First-principles data

Calculations on CaBiZnVO6 in Pnma, No. 62 (ion: O, by: vacancy, directions: 1) with r2SCAN (on a learned potential's structures, which DFT didn't relax again where its forces were small, with any size correction from that potential's own relaxations) yield a diffusion barrier of oxygen vacancies along the easiest route of 0.22 eV.
Calculations on SrPt3O6 in Immm, No. 71 with r2SCAN (on a learned potential's structures, which DFT didn't relax again where its forces were small, with any size correction from that potential's own relaxations) yield a diffusion barrier of oxygen vacancies along the easiest route of 2.76 eV.
Calculations on SrPd3O6 in Cmmm with r2SCAN (on a learned potential's structures, which DFT didn't relax again where its forces were small, with any size correction from that potential's own relaxations) yield a diffusion barrier of oxygen vacancies along the easiest route of 1.69 eV.
With r2SCAN+U (on a learned potential's structures, which DFT didn't relax again where its forces were small, with any size correction from that potential's own relaxations), we obtain for Mg3NiO4 in Cm, No. 8 (ion: O, by: vacancy, directions: 1) (remark: here with no correction for the supercell's size) a diffusion barrier of oxygen vacancies along the easiest route of 1.02 eV.
Calculations on Cu3Ni16O19 in R3, No. 146 (ion: O, by: vacancy, directions: 1) with r2SCAN+U (on a learned potential's structures, which DFT didn't relax again where its forces were small, with any size correction from that potential's own relaxations) (remark: here with no correction for the supercell's size) yield a diffusion barrier of oxygen vacancies along the easiest route of 4.43 eV.